SnGeSiO6 (P312) by r²SCAN => ⟨V_Bader⟩(Sn) 9.9 Å³, ⟨V_Bader⟩(Ge) 5.8 Å³, ⟨V_Bader⟩(Si) 2.5 Å³, ⟨V_Bader⟩(O) 11.4 Å³
Li2Sr2Al(PO4)3 (P2_1/c, no. 14) by r²SCAN => ⟨V_Bader⟩(Li) 3.0 Å³, ⟨V_Bader⟩(Sr) 16.8 Å³, ⟨V_Bader⟩(Al) 3.2 Å³, ⟨V_Bader⟩(P) 2.8 Å³, ⟨V_Bader⟩(O) 15.2 Å³